DFT results

- chalcopyrite GaP0.5As0.5 (I-42d), (110) slab, d_slab = 9.8 Å: PBEsol γ_surf 0.8 J/m^2
- NbWSSe3 (P3m1), Bi on the Se site (site 2 of 3), 16.7% Bi-doped: optB88-vdW (remark: doubtful) density of states within about 0.4 eV of the Fermi energy 0.550 states/eV per atom
- TaSe2 (P63/mmc), atomically thin sheet, 5-layer-thick film: LDA energy of cleavage 0.2 J/m^2
- CdHg2SeTe2 (P3m1), N on the Se site, 1 out of 4: r2SCAN+D3(BJ) calculated electronic gap between occupied and empty levels 0.000 eV